Computed values

crystal & case & method & remark & result \\
\hline
B-doped wurtzite GaN with B on 16.7% of cation sites & (0001) film, -1% biaxial strain, one Ga$_{40}$B$_8$N$_{48}$ SQS, lowest-barrier unconstrained switching path found, 48 f.u. & r²SCAN+rVV10 & - & V‡ per cation site 20.84 Å^3; lattice parameter ratio c/a of the transition-state structure 1.714; computed band gap (at the transition state) 2.79 eV \\
ZrO$_2$ (polar orthorhombic Pca2₁) doped with Y on 6.25% of the cation sublattice and charge-balanced by vacancies on 1.56% of O sites & (111) thin film, in-plane biaxial strain -1%, one Zr$_{30}$Y$_2$O$_{63}$ quasirandom supercell, homogeneous ferroelectric switching along the Pbcm path in which O²⁻ penetrates the cation planes & r²SCAN+rVV10 & - & V‡ per cation site 33.30 Å^3; computed band gap (at the transition state) 3.63 eV \\
polar orthorhombic (Pca21) ZrO$_2$ with In on 12.5% of the cation sites and Ta on 12.5% of the cation sites & fully relaxed, single Zr$_{24}$In$_4$Ta$_4$O$_{64}$ SQS & r²SCAN+rVV10 & - & V/N$_{cation}$ 33.70 Å^3; average anion off-centering along the polar direction, relative to the fluorite sites 0.283 Å \\
ZnO:Mg (33.3 cat%), layered hexagonal structure with the layers fixed flat & in-plane lattice fixed to that of wurtzite (0001) at -1% biaxial strain, one Zn$_{32}$Mg$_{16}$O$_{48}$ special quasirandom structure & r²SCAN+rVV10 & - & V/N$_{cation}$ 20.70 Å^3; unit-cell c/a ratio 1.450; mean biaxial stress (tension positive) -22.6 GPa \\
Hf$_{0.5}$Zr$_{0.5}$O$_2$ (polar orthorhombic Pca2₁) doped with Y on 6.25% of the cation sublattice and charge-balanced by vacancies on 1.56% of O sites & (001) film, +3% epitaxial strain, one Hf$_{15}$Zr$_{15}$Y$_2$O$_{63}$ SQS supercell & r²SCAN+rVV10 & - & V/N$_{cation}$ 35.33 Å^3; average anion off-centering along the polar direction, relative to the fluorite sites 0.232 Å; mean biaxial stress (tension positive) 11.0 GPa \\
wurtzite AlN & stress-free, uniform polarization reversal through the layered hexagonal structure & r²SCAN+rVV10 & - & V‡ per cation site 19.60 Å^3; lattice parameter ratio c/a of the transition-state structure 1.306; computed band gap (at the transition state) 3.94 eV \\
Sc-doped antipolar orthorhombic Pbca Hf$_{0.5}$Zr$_{0.5}$O$_2$ with 6.25% Sc on the cation sites and 1.56% charge-compensating O vacancies on the O sites & film constrained in plane to the (111) net of the polar phase, biaxially strained by -1%, own lowest-energy orientation, alloy modeled by one Hf$_{15}$Zr$_{15}$Sc$_2$O$_{63}$ SQS & r²SCAN+rVV10 & - & V/N$_{cation}$ 32.98 Å^3; mean biaxial stress (tension positive) -3.4 GPa \\
Hf$_{0.5}$Zr$_{0.5}$O$_2$ (polar orthorhombic Pca2₁) doped with Co on 6.25% of the cation sublattice and charge-balanced by vacancies on 3.12% of O sites & no applied stress, one quasirandom Hf$_{15}$Zr$_{15}$Co$_2$O$_{62}$ supercell, lowest-energy route found for polarity inversion of 32 f.u., path unconstrained & r²SCAN+rVV10 & - & V‡ per cation site 33.29 Å^3; computed band gap (at the transition state) 1.76 eV \\
wurtzite GaN with 8.33% Zn and 8.33% Zr on the cation sublattice & fully relaxed, single Ga$_{40}$Zn$_4$Zr$_4$N$_{48}$ SQS & r²SCAN+rVV10 & - & V/N$_{cation}$ 23.37 Å^3; unit-cell c/a ratio 1.611; mean dimensionless internal parameter, u 0.3800 \\
HfO$_2$ (polar orthorhombic Pca2₁) doped with Sb on 18.8% of the cation sublattice and charge-balanced by vacancies on 4.69% of O sites & fully relaxed, single Hf$_{26}$Sb$_6$O$_{61}$ SQS & r²SCAN+rVV10 & - & V/N$_{cation}$ 34.32 Å^3; average anion off-centering along the polar direction, relative to the fluorite sites 0.237 Å \\
wurtzite AlN with In on 16.7% of the cation sites & (0001) film at -2% biaxial strain, one quasi-random Al40In8N48 cell, lowest unconstrained path found for polarization reversal in 48 formula units & r²SCAN+rVV10 & - & V‡ per cation site 22.01 Å^3; lattice parameter ratio c/a of the transition-state structure 1.692; computed band gap (at the transition state) 2.95 eV \\
antipolar orthorhombic (Pbca) Hf0.5Zr0.5O2 with Ge on 6.25% of the cation sites & clamped to the polar phase's (111) plane at +2% biaxial strain, in its own lowest orientation, one quasi-random Hf15Zr15Ge2O64 cell & r²SCAN+rVV10 & - & V/N$_{cation}$ 33.81 Å^3; mean biaxial stress (tension positive) 7.6 GPa \\
La-substituted m-phase HfO$_2$ (P21/c) with a La cation fraction of 6.25% and a compensating O-vacancy fraction of 1.56% & film constrained in plane to the (001) net of the polar phase, biaxially strained by +3%, own lowest-energy orientation, alloy modeled by one Hf$_{30}$La$_2$O$_{63}$ SQS & r²SCAN+rVV10 & - & V/N$_{cation}$ 35.48 Å^3; mean biaxial stress (tension positive) 3.4 GPa \\
ZB AlN containing 25% lutetium (cation basis) & fully relaxed, single Al$_{36}$Lu$_{12}$N$_{48}$ SQS & r²SCAN+rVV10 & - & V/N$_{cation}$ 23.48 Å^3 \\
Ca-doped antipolar orthorhombic Pbca Hf$_{0.5}$Zr$_{0.5}$O$_2$ with 3.12% Ca on the cation sites and 1.56% charge-compensating O vacancies on the O sites & film constrained in plane to the (111) net of the polar phase, biaxially strained by -2%, own lowest-energy orientation, alloy modeled by one Zr$_{16}$Hf$_{15}$CaO$_{63}$ SQS & r²SCAN+rVV10 & - & V/N$_{cation}$ 32.82 Å^3; mean biaxial stress (tension positive) -7.1 GPa \\
HfO$_2$ (polar orthorhombic Pca2₁) doped with Ba on 3.12% of the cation sublattice and charge-balanced by vacancies on 1.56% of O sites & film constrained in plane to the (111) net of the polar phase, biaxially strained by -1%, own lowest-energy orientation, alloy modeled by one Hf$_{31}$BaO$_{63}$ SQS & r²SCAN+rVV10 & - & V/N$_{cation}$ 33.00 Å^3; mean biaxial stress (tension positive) -4.3 GPa \\
Gd–Ti co-doped polar o-phase HfO$_2$ (Pca2_1) with Gd on 6.25% and Ti on 3.12% of cation sites, compensated by vacancies on 1.56% of O sites & no applied stress, one quasirandom Hf$_{29}$Gd$_2$TiO$_{63}$ supercell, lowest-energy route found for polarity inversion of 32 f.u., path unconstrained & r²SCAN+rVV10 & 4f levels left out & V‡ per cation site 33.39 Å^3; computed band gap (at the transition state) 3.57 eV \\
ZrO$_2$ (polar orthorhombic Pca2₁) doped with Zn on 3.12% of the cation sublattice and charge-balanced by vacancies on 1.56% of O sites & (001) film, -2% epitaxial strain, one Zr$_{31}$ZnO$_{63}$ SQS supercell & r²SCAN+rVV10 & - & V/N$_{cation}$ 33.00 Å^3; average anion off-centering along the polar direction, relative to the fluorite sites 0.293 Å; mean biaxial stress (tension positive) -9.2 GPa \\
wurtzite AlN with Y on 33.3% of the cation sites & (0001) film at -1% biaxial strain, one quasi-random Al32Y16N48 cell & r²SCAN+rVV10 & - & V/N$_{cation}$ 24.82 Å^3; unit-cell c/a ratio 1.577; mean dimensionless internal parameter, u 0.3880; mean biaxial stress (tension positive) -2.6 GPa \\
ZB GaN containing germanium dopants on 12.5% of cation sites and compensating cation vacancies at a site fraction of 4.17% & fully relaxed, single Ga$_{40}$Ge$_6$N$_{48}$ SQS & r²SCAN+rVV10 & - & V/N$_{cation}$ 22.48 Å^3 \\
polar orthorhombic (Pca21) HfO2 with V on 6.25% of the cation sites and N on 3.12% of the anion sites & stress-free, one quasi-random Hf30V2O62N2 cell & r²SCAN+rVV10 & - & V/N$_{cation}$ 32.99 Å^3; average anion off-centering along the polar direction, relative to the fluorite sites 0.271 Å \\
rock salt GaN with Zn on 18.8% of the cation sites and compensating vacancies on 6.25% of the N sites & stress-free, one quasi-random Ga39Zn9N45 cell & r²SCAN+rVV10 & - & V/N$_{cation}$ 19.22 Å^3 \\
Ba-doped antipolar orthorhombic Pbca HfO$_2$ with 6.25% Ba on the cation sites and 3.12% charge-compensating O vacancies on the O sites & fully relaxed, single Hf$_{30}$Ba$_2$O$_{62}$ SQS & r²SCAN+rVV10 & - & V/N$_{cation}$ 33.57 Å^3 \\
layered h-GaN (constrained flat) with 25% Sc on the cation sublattice and the dopants successively filling adjacent c-planes & unstrained Ga$_{36}$Sc$_{12}$N$_{48}$ supercell & r²SCAN+rVV10 & - & V/N$_{cation}$ 23.02 Å^3; unit-cell c/a ratio 1.294 \\